{"compound": "alpha-Al2O3", "space_group": "R-3c", "system": "Ca on Al's site next to Cl on O's site, charge +1, spin 1/2, about C1 symmetry, nucleus: Al with 6 O at 1.78 to 2.22 Å, 2.22 Å from the atom with the most spin", "method": "r2SCAN on HSE06 geometries", "remark": "the isotropic part lacks core polarization", "²⁷Al isotropic hyperfine coupling constant [MHz]": -17.6, "²⁷Al dipolar hyperfine coupling b (A∥ = a_iso + 2b) [MHz]": 0.37}
{"compound": "wurtzite AlN", "system": "nearest-neighbor Be_Al–Sc_Al pair, charge +1, spin 1, about C1 symmetry, nucleus: Al with 4 N at 1.86 to 1.89 Å, 1.89 Å from the atom with the most spin", "method": "HSE06", "remark": "the isotropic part lacks core polarization", "²⁷Al isotropic hyperfine coupling constant [MHz]": -13.6, "²⁷Al dipolar hyperfine coupling b (A∥ = a_iso + 2b) [MHz]": 0.45}